* MeOH adsorbed on Si(100)-(2×1), with one F on each dimer atom, associative (non-dissociative) adsorption at 0.85 nm⁻²: r²SCAN+rVV10 closest nonbonded contact between adsorbate O and surface Si 3.00 Å, largest C-O bond length change upon adsorption 0.017 Å, largest C-H bond length change upon adsorption -0.004 Å, largest O-H bond length change upon adsorption 0.003 Å